Crystal; Space group; Case; Functional; n-type Seebeck coefficient S (10¹⁹ cm⁻³, 600 K, AMSET) [μV K⁻¹]; AMSET-calculated power factor (PF) at 600 K, maximised over electron concentration [μW/(cm K²)]; (S²σ)_max along the best-performing axis (n-type, T = 600 K, AMSET) [μW/(cm K²)]; Best-to-worst-axis S²σ ratio at 600 K from AMSET, at the electron concentration that maximizes the best-axis S²σ; Peak n-type ZT at 600 K with an assumed lattice thermal conductivity
HgZnSnTe4; P-42_1m, #113; temperature: 600, bands: hse06, carriers: electrons, doping: 19; AMSET without the carriers' screening of phonons (r2SCAN's bands fitted to HSE06's, with spin-orbit coupling); -381; 16.4; 23.7; 9.8; 0.68